First-principles data

Tl2TiGe3O9 [P6_3/m] by r²SCAN => average volume of thallium atoms by Bader partitioning 28.2 Å³, average volume of titanium atoms by Bader partitioning 6.8 Å³, average volume of germanium atoms by Bader partitioning 7.7 Å³, average volume of oxygen atoms by Bader partitioning 14.8 Å³
C10H10Br2Cl4N2O2U [C2/m] by r²SCAN+rVV10 => average volume of nitrogen atoms by Bader partitioning 13.0 Å³, average volume of hydrogen atoms by Bader partitioning 5.0 Å³, average volume of uranium atoms by Bader partitioning 16.0 Å³, average volume of carbon atoms by Bader partitioning 10.4 Å³, average volume of oxygen atoms by Bader partitioning 19.1 Å³, average volume of bromine atoms by Bader partitioning 36.6 Å³